crystal; symmetry; system; theory; remark; result
Ni2Zn3Si; Fd-3m; neutral N interstitial, 24-atom cell, from the pure elements; PET-OMat-S (machine-learned potential); -; defect formation enthalpy ΔH_f 2.0 eV
As2 Li1 Sn2; -; (11-20) film, about 8 Å thick, with Zn for the outermost Sn; HSE03; doubtful: the step to a band edge, which was taken from another method's bands, may not hold here; calculated direct band gap 0.653 eV